Calculations on the (111) surface of RhNi3 in Pm-3m (6.2 Å film) with HSE06 (remark: doubtful) yield a work function of 4.28 eV.
Calculations on a neutral oxygen vacancy (site 1 of 4) in monoclinic NbCaSi₂O₇ in C2 (supercell size: 33 atoms) with HSE06 yield a density of states within about 0.4 eV of the Fermi level of 0.253 states/eV per atom.
With HSEsol, we obtain for tetragonal ordered Ba₀.₂₅Ca₀.₇₅Se in P4/mmm a theoretical band gap of 2.76 eV.
Calculations on an antimony atom occupying a nitrogen lattice site (site 1 of 6) in orthorhombic AlInSc₄N₆ in Pmm2 (1 out of 24) with r²SCAN+D3(BJ) yield a theoretical widest gap near the Fermi level of 0.888 eV and a theoretical gap between filled and empty levels of 0.888 eV.
With PBEsol, we obtain for the (100) surface of orthorhombic BeGeN₂ in Pna2₁ (5.1 Å thick film) a surface energy of 1.83 J/m2.
With rVV10, we obtain for a neutral tin vacancy in monoclinic ordered Sn₀.₂₅Ge₀.₇₅Te in Pm (32-atom simulation cell, with respect to the elemental phases) a formation energy of 1.27 eV.
Calculations on a lithium atom occupying a magnesium lattice site (site 1 of 2) in tetragonal AuPt₁₂Mg₃ in P4/mmm (1 out of 6) with PBEsol yield a density of states within about 0.4 eV of the Fermi level of 0.797 states/eV per atom.
With r2SCAN, we obtain for a neutral oxygen vacancy in a sheet of Y₂OBr₂ (supercell size: 20 atoms) (remark: doubtful) a work function of 4.32 eV.
Calculations on a (101) slab of InAg₂Sr₂ (film thickness ~9 Å, plane indexed on the ordered lattice, Ca replacing the outermost Sr atoms) with rev-vdW-DF2 yield a density of states within about 0.2 eV of the Fermi level of 0.642 states/eV per atom.
With BLYP, we obtain for the (100) surface of Hf5N4 in I4/m (7.1 Å film) (remark: doubtful: it includes the strain energy of another functional's geometry) a surface energy of 1.75 J/m2.
Calculations on rhombohedral Ga₄Cr in R3̄m with HSE06 yield a density of states within about 0.4 eV of the Fermi level of 0.128 states/eV per atom.
Calculations on a nitrogen atom occupying a sulfur lattice site in rhombohedral ordered Cs₂S₀.₅Se₀.₅ in R3̄m (1 out of 4) with PBEsol yield a substitution energy of 5.42 eV.
With r2SCAN, we obtain for a copper atom occupying a platinum lattice site in cubic AlPt₂ in Fm3̄m (1 out of 16) a substitution energy of 1.15 eV.
Calculations on a neutral arsenic vacancy (next to 2 Ga and 2 In) in monoclinic AlGa₃In₂As₆ in P2 (supercell size: 24 atoms) with WC (remark: doubtful) yield a net spin moment of the cell of 0.186 μB and a largest spin moment on one atom of 0.031 μB.
Calculations on Al substituting for In in wurtzite InAs in P63mc (1 in 18) with PBEsol yield a theoretical gap between filled and empty levels of 0.000 eV.
With vdW-DF2, we obtain for a cobalt atom occupying a silver lattice site in orthorhombic Cu₂AgPS₄ in Pmn2₁ (1 out of 4) (remark: doubtful: it includes the strain energy of another functional's geometry) a substitution energy of 0.46 eV.
Calculations on a molybdenum atom occupying a tin lattice site in pyrite-type SnO₂ (25% Mo doping) with r2SCAN yield a lattice constant a of 5.084 Å, a mean distance from the doped site to its 6 nearest neighbours of 2.044 Å and a change in volume per atom of -0.998 %.
Calculations on a neutral oxygen vacancy (site 3 of 4) in monoclinic Ga₂AlLi₃O₆ in Cm (36-atom simulation cell, with respect to the elemental phases) with SevenNet-l3i5 (machine-learned potential) yield a formation energy of 5.14 eV.
With HSE06, we obtain for the (101̄0) surface of hexagonal La₃CSb in P6₃/mmc (6.0 Å thick film) a theoretical band gap of 0.00 eV.
Calculations on triclinic Pb₈S₄Se₃Te in P1̄ with r2SCAN yield a lattice constant a of 4.329 Å, a lattice constant b of 7.485 Å and a lattice constant c of 15.01 Å.
With HSE06, we obtain for the (001) surface of orthorhombic MoNb₂Ge₆ in C222 (13.4 Å thick film) a theoretical band gap of 0.00 eV.
With r2SCAN, we obtain for the (110) surface of cubic Tl₂PdF₆ in Fm3̄m (6.0 Å thick film) a surface energy of 0.14 J/m2.
With PET-MAD-S 1.6 (machine-learned potential), we obtain for monoclinic Lu₂Y₃LaN₆ in C2 a bulk modulus of 146 GPa.
Calculations on a strontium atom occupying a potassium lattice site in tetragonal Pb₂In₂KCs in P4mm (1 out of 4) with r²SCAN+SOC (remark: doubtful) yield a density of states within about 0.4 eV of the Fermi level of 0.218 states/eV per atom.
With r²SCAN+rVV10, we obtain for a neutral fluorine vacancy (site 2 of 3) in monoclinic Cu₄AgF₈ in C2/m (26-atom simulation cell, with respect to the elemental phases) (remark: doubtful: it includes the strain energy of another functional's geometry) a formation energy of 3.76 eV.
With vdW-DF2, we obtain for a neutral K-on-Sr antisite in KSrBrI2 in Cmcm (30-atom cell, from the pure elements) (remark: doubtful: it includes the strain energy of another functional's geometry) a formation energy of 3.11 eV.
With PET-OMAD-S (machine-learned potential), we obtain for rhombohedral ordered Mg₁.₅Zn₁.₅La in R3m (remark: without LO-TO splitting) a highest zone-center phonon of 222 cm-1.
With HSE03, we obtain for the (11-20) surface of InAl3As2Sb2 in P3m1 (10.6 Å film) a theoretical smallest direct gap of 1.414 eV.
With PBEsol, we obtain for ZnCd4Se4S in I-4 a formation energy of -0.59 eV/atom.
Calculations on Sr substituting for Lu in M'-LuTaO4 in P2/c (1 in 4) with PBEsol (remark: doubtful: the moment doesn't fit the electron count, so bands are partly filled on this k-mesh) yield a net spin moment of the cell of 0.773 μB and a largest spin moment on one atom of 0.072 μB.
Calculations on the (101) surface of tetragonal ordered Mg₀.₈Zn₀.₂In in P4/mmm (12.6 Å thick film) with HSE06 (remark: doubtful) yield a density of states within about 0.2 eV of the Fermi level of 0.346 states/eV per atom.
Calculations on a neutral Zn-on-Cu antisite (site 3 of 3) in AgCu3Zn4 in P4/mmm (32-atom cell) with PBEsol yield a density of states within about 0.4 eV of the Fermi level of 0.254 states/eV per atom.